Calculated properties

Al1 Mo1 Nb1 W1 (space group P4mm) / MACE-MPA-0 (machine-learned potential) / volume: 16.2 Å³ per atom
Ga1 Sb1 Sn1 (space group P-3m1), uniaxial strain ε = -1.5% along [1-100] / LDA / volume: 29.5 Å³ per atom